When the Co3Si (010) surface (space group Cmcm) (11.0 Å film) is calculated with LDA (remark: doubtful: it includes the strain energy of another functional's geometry), the surface energy is 3.63 J/m2. We ran rev-vdW-DF2 on the ordered Ba0.25Ca0.75Se (110) surface (space group P4/mmm) (9.2 Å film) and found that its ionization energy is 4.54 eV.